According to ωB97M-V//r²SCAN+rVV10, the reaction SiCl2(g) + Cl* → SiCl3* (insertion in a surface bond) at a surface Ge atom next to Si on Si(001)-(2×1)-Cl surface (surface cell area 2.36 nm²) (remark: not checked against measurements) has an adsorption energy before reaction (negative if bound) of -0.34 eV and a reaction energy (from the separated reactants to the product) of -1.91 eV.
At the PW6B95-D3(BJ)//ωB97X-D3(BJ) level, gaseous W(CH3O)(OH)Cl2 (remark: strong spin-orbit coupling is left out) shows an energy of the singlet relative to the triplet of 12.6 kJ/mol.
According to PBE0-D3(BJ), the gas-phase reaction SiH2(NMe2)2 + H2O → SiH(NMe2)2(OH) + H2 has a reaction enthalpy at 298 K of -95.1 kJ/mol and a reaction entropy at 298 K and 1 bar of -28 J/(mol K).
According to B2GP-PLYP-D3(BJ)//ωB97X-D3(BJ), the gas-phase dissociation GeMe(OH)2 → Ge(OH)2 + CH3 (remark: not checked against measurements) has a bond dissociation energy at 0 K of 0.96 eV.
At the PBEsol at r²SCAN's lattice level, interstitial H next to interstitial O in α-Al2O3 in R-3c (charge +1, C1 symmetry) shows a bond length H-O (the shortest at the defect, 80-site cell, one k-point) of 1.096 Å, a distance H···O (to the nearest acceptor that the defect's H faces, 80-site cell, one k-point) of 1.29 Å and a bond length O-H (the 2nd shortest at the defect, 80-site cell, one k-point) of 1.290 Å.
According to r²SCAN on r²SCAN+rVV10 geometries, the reaction Si-O + NH3 → Si-NH2 + H-O of one molecule with one Si-O bond in amorphous silicon oxycarbide with 9% C and no H (modelled as Si42C10O64) (lowest found in a search over such bonds) (remark: the same calculation in r2SCAN+rVV10 missed its lab check on reaction energies; the glass is a bond-switching model) has a reaction energy (from the free gas and the empty glass, negative if favourable) of -0.90 eV.
According to ωB97M-V//ωB97X-D3(BJ), gaseous SiOCl⁺ (cation of: chlorooxosilicon) has a ground-state spin multiplicity of 1.
At the r²SCAN level, an O atom (bonded to 1 In, 1 Ga and 1 Zn; 2.99 Å from the defect) at interstitial H (charge -1; as H on metal; nearest metals Ga at 1.6 Å, In at 2.2 Å, Zn at 3.2 Å, Zn at 3.3 Å and Zn at 3.3 Å) in amorphous oxide with a metal composition of In:Ga:Zn = 3:1:2 (remark: not checked against measurements; a learned potential made the glass; usually not the lowest form at this charge; without the cell's charged background, about 0.2 eV higher per unit of positive charge; with the core hole its sign may differ) shows an initial-state O 1s binding-energy shift (relative to its element's mean in the defect-free film) of -0.48 eV and an initial-state O 1s binding-energy shift (relative to the same atom without the defect) of -0.13 eV.
According to r²SCAN with HSE06 band edges, an interstitial platinum atom in hexagonal gallium mononitride (remark: a lower state may be missing; a further charge may be stable; a charge may not be stable) has a highest stable charge of 4 e.
According to transition-state theory on RPBE//r²SCAN+rVV10, the reaction GeH4(g) → GeH3* + H* (dissociative adsorption) at the two atoms of one dimer (bare Si and bare Si) on clean Si(001)-2×1, with one C atom just under the site (2.36 nm² cell) (remark: r2SCAN+rVV10 missed its lab check on barriers; a barrierless path may exist) has a log10 of the rate of crossing the barrier in s⁻¹ (from the gas at 1 Torr, per free site, 400 °C) of 0.3, a log10 of the rate of crossing the barrier in s⁻¹ (from the gas at 1 Torr, per free site, 600 °C) of 1.0, a log10 of the rate of crossing the barrier in s⁻¹ (from the gas at 1 Torr, per free site, 800 °C) of 1.5 and a log10 of the rate of crossing the barrier in s⁻¹ (from the gas at 1 Torr, per free site, 1000 °C) of 1.8.
At the rev-vdW-DF2 level, the reaction AlH(Cp)* → Al(Cp)* + H* on Al/Sc-terminated Al3Sc(111) shows a Al-H distance in the transition state (breaking bond) of 2.05 Å, a magnitude of the transition state's imaginary frequency (rigid slab) of 333 cm-1, a net Bader charge on the adsorbate in the transition state of -0.45 e and a zero-point correction to the forward barrier of -0.08 eV.
According to r²SCAN+rVV10, a freestanding ZrO2 membrane with (111) faces and 5 cation layers, derived from the polar oIII polymorph (Pca2_1) (1 adsorbed H2O per face in a 46 Å² cell, negative face given 1 H⁺ taken from the positive face, polar direction c) (remark: not checked against measurements; sensitive to the arrangement of H) has a vacuum level at the polarization's positive face minus that at its negative face of 0.02 eV and a change in ionisation energy from the bare film (from the bulk band edge, mean of both faces) of -0.60 eV.
At the r²SCAN+rVV10 level, a tetragonal P42/nmc HfO2 supercell with substitutional Ce clustered on adjacent positions making up 12.5% of the cation sublattice (Hf28Ce4O64 supercell, zero stress) (remark: the tetragonal cell is distorted, and is tetragonal only on average; the cell is held, and may deform if free) shows an effective polar phonon frequency of 161 cm-1.
At the r²SCAN+rVV10 level, the reaction aniline → NHPh* + H* (dissociative adsorption) on pristine Co(0001) surface (surface cell area 0.84 nm²) shows a zero-point correction to the activation barrier (from the adsorbed state) of -0.21 eV, a zero-point correction to the transition-state energy (relative to the separated reactants) of -0.25 eV, a zero-point correction to the adsorption energy before reaction of -0.04 eV and a zero-point correction to the reaction energy (from the separated reactants to the product) of -0.19 eV.
According to r²SCAN+rVV10, single-layer MoSe2 stacked on polar single-layer CuBiP2Se6 (cells: 2×2 on 1×1, polar layer: strained to match, dipole toward MoSe2, Cu side at the interface) (remark: not checked against measurements) has a valence band maximum relative to the vacuum above (at K in the supercell's folded zone) of -5.582 eV, a share of the valence band maximum on layer 1 from the bottom of 0.00 %, a share of the valence band maximum on layer 2 from the bottom of 100 %, a conduction band minimum relative to the vacuum above (at Γ in the supercell's folded zone) of -4.041 eV, a share of the conduction band minimum on layer 1 from the bottom of 96 % and a share of the conduction band minimum on layer 2 from the bottom of 4 %.
At the r²SCAN+rVV10 level, Ru adatom on a free-standing 1H-MoS2 monolayer with two neighbouring V_S2 column vacancies, top and bottom S missing in each (TS for passing through the sheet) shows a distance from the sheet's mid-plane of 0.22 Å, a Bader charge of Ru of -0.34 e, a Hirshfeld moment of Ru of 0.75 μB, a net spin moment of 0 μB, a shortest Ru-Mo distance of 2.29 Å and a deformation energy of the sheet of 2.62 eV.
At the ωB97M(2)//PBE0-D3(BJ) level, the gas-phase reaction CH3N(CH3)CH2CHCH2 → CH3N(CH3)CHCHCH2 + H (remark: not checked against measurements) shows a reaction enthalpy at 298 K of 331.3 kJ/mol.
According to ωB97M-V//ωB97X-D3(BJ), the gas-phase dissociation SiMe3(SH)⁺ → SiMe3 + SH⁺ (remark: not checked against measurements) has a dissociation energy at 0 K of 5.52 eV.
At the r²SCAN on HSE06 geometries level, a titanium-site vacancy in anatase (titanium(IV) oxide) (charge -1, spin 1/2, about Cs symmetry, nucleus: O with 1 O at 1.31 Å and 1 Ti at 2.04 Å, part of the defect and with the most spin) (remark: this charge is never the stable one; the state is in doubt; the sign means little, as η is near 1) shows a quadrupole coupling eQVzz/h of ¹⁷O of 13.1 MHz.
According to PBEsol ΔSCF on HSE06 geometries, an O atom (bonded to 2 Si at 1.62 to 1.66 Å with an angle of 145°; 3.4 Å from the defect's centre; 0.5 Å into the amorphous SiO2 from the interface) at a Si dangling bond (backed by three Si, a centre of the Pb family) (charge 0; spin moment 1 μB; 1.0 Å into the Si from the interface) in a stack of nitrided SiO2 on Si(110) (remark: atoms' shifts narrowly missed their lab check; one small model of the interface) has an initial-state part of the O 1s shift (relative to the mean line inside the amorphous SiO2 without the defect) of 0.28 eV and a final-state (screening) part of the O 1s shift (relative to the mean line inside the amorphous SiO2 without the defect) of -1.00 eV.
At the GGA-PBEsol level, vacancies created by randomly removing Si atoms in zirconium disilicide in Cmcm (Si-site fraction 18%, overall site fraction 11.8/100) shows a density of 4.79 g/cm³ and a volume change from the perfect crystal with as many sites (uncertain by 0.5 points or more) of -2.6 %.
According to B2GP-PLYP-D3(BJ)//ωB97X-D3(BJ), the reaction CuF(OH)(g) + e⁻ → CuF⁻(g) + OH(g) (remark: not checked against measurements; the double hybrid and the other functionals disagree) has a thermochemical threshold energy at 0 K of 0.95 eV.
At the rev-vdW-DF2 level, the reaction Ru(chd)(CO)3* → Ru(cyclo[CH2CHCHCHCHCH])(CO)3* + H* on Ru(10-11) (chd: 1,3-cyclohexadiene) (remark: this method missed its lab check) shows an activation barrier from the adsorbed reactant of 0.29 eV and an energy of the transition state relative to the gas-phase reactant of -4.19 eV.
According to r²SCAN, an interstitial hydrogen atom neighboring a nitrogen dopant on a phosphorus site in cubic gallium monophosphide (most stable configuration of each charge state) (remark: not checked against measurements) has a relaxation volume (charge -1, Fermi level at the valence band top) of -18.5 Å³, a relaxation volume (charge -1, Fermi level at the conduction band bottom) of -15.5 Å³, a slope of the formation energy with tensile biaxial strain in the (001) plane (charge -1, Fermi level at the valence band top, minimum over orientations) of 112 meV/%, a slope of the formation energy with tensile biaxial strain in the (001) plane (charge -1, Fermi level at the valence band top, maximum over orientations) of 125 meV/%, a slope of the formation energy with tensile strain under uniaxial stress along [110] (charge -1, Fermi level at the valence band top, minimum over orientations) of 51 meV/% and a slope of the formation energy with tensile strain under uniaxial stress along [110] (charge -1, Fermi level at the valence band top, maximum over orientations) of 71 meV/%.
According to CCSD(T)//ωB97X-D3(BJ), AlH2(C2H4)⁻ formation by electron attachment to gas-phase AlH3(C2H4) with loss of a neutral hydrogen atom (remark: not checked against measurements) has a thermochemical threshold energy at 0 K of 1.38 eV.
At the HSE06-D3(BJ)//r²SCAN+rVV10 level, the reaction Ru(dmbd)(CO)3 → Ru(dmbd)(CO)2* + CO (Ru(dmbd)(CO)3 = tricarbonyl(2,3-dimethylbutadiene)ruthenium) at a full inhibitor layer of acetylacetone (enol) (bound by Hacac + NH2* → C5H7O2* + NH3; 3.4 per nm²) on amorphous Si3N4 with surface densities of 4.3 NH2 and 4.3 NH per nm² (1.16 nm² surface unit cell) (remark: not checked against measurements; a structure isn't fully relaxed; from a constrained structure, not a true saddle; its edge-sharing tetrahedra may be unusually reactive; one patch of a glass that a learned potential made; the slab has a lower form) shows a transition-state energy (relative to the separated reactants) of 7.35 eV, an activation barrier (from the adsorbed state) of 7.95 eV and a shift of the transition-state energy by the inhibitor (inhibited less uninhibited surface, each at its best site) of 6.31 eV.
According to r²SCAN ΔSCF on r²SCAN+rVV10 geometries, a C atom (in C2H5Zn; bonded to 2 H, C and Zn) of reacted ZnEt2 (split into C2H5Zn (on Cu) and C2H5 (on Cu)) on adsorbate-free Cu(111) (adsorbed at a surface density of 0.67 × 10¹⁴ per cm²) (remark: its lab check passed, but had no case like this; other products may be lower) has a core-level C 1s binding energy (from the Fermi level, calibrated to one measured line) of 283.16 eV.
At the HSE06 on r²SCAN geometries level, an O atom (bonded to 1 In, 1 Ga and 2 Zn; to 1 Ga and 2 Zn without the defect; 3.53 Å from the defect) at an O vacancy (charge 0; the missing O was bonded to 1 In, 2 Ga and 1 Zn; nearest metals Ga at 1.7 Å, Zn at 1.8 Å, In at 2.4 Å, Ga at 2.5 Å and Ga at 3.4 Å) in low-density amorphous structure of InGaZnO4 at 5.53 grams per cubic centimetre (remark: such values missed their lab check; a learned potential made the glass; the sign means little, as η is near 1) shows a quadrupole coupling C_Q of ¹⁷O of 3.45 MHz.
At the RPBE//rev-vdW-DF2 level, the reaction Ta(N(CH3)2)(NH)* → Ta(N(CH3)2)* + NH* on N-terminated ε-TaN(10-11) (remark: this method puts whole depositions too far uphill) shows a reaction energy (each species adsorbed separately) of -0.15 eV.
According to ωB97M-V//ωB97X-D3(BJ), the gas-phase ion-pair formation e⁻ + TaCl4(OtBu) → TaCl4⁻ + OtBu⁺ (rearranged) + e⁻ (remark: not checked against measurements; a ground state's spin is unsure) has a thermochemical threshold energy at 0 K of 8.11 eV.
According to r²SCAN, Zn-site Co at the (111) ISF in zinc monoselenide in F-43m (net charge 0 e) (remark: not checked against measurements) has a segregation energy (on the site nearest the fault plane, negative if bound) of 0.021 eV, a segregation energy (on the lowest site near the fault, negative if bound) of 0.005 eV and a change in the fault energy per 1% of sites (estimated for a dilute random solution) of 0.4 mJ/m².
According to scalar-relativistic r²SCAN, an isolated pair of neutral Ar and Sc atoms (lowest electronic state found, head-on collision, by centre-of-mass energy) (remark: not checked against measurements) has a distance of closest approach (at 1000 eV) of 0.4709 Å and a distance of closest approach (at 3000 eV) of 0.3068 Å.